compound; space group; experiment; functional; net magnetic moment [μB/atom]
CuPS; Pna2_1, no. 33; -; DFT-r2SCAN; 0.00
BiCrO3 (bismuth chromium oxide); R3c, no. 161; BiCrO3 (C2/c): saturation moment per atom 0.01 μB (in a saturating field, approximate weak net moment of antiferromagnet, below 120 K); DFT-r2SCAN; 0.00
ThCoSi3; I4mm; -; DFT-r2SCAN; 0.00
NiTeO3; R-3, no. 148; -; r²SCAN+U; 0.00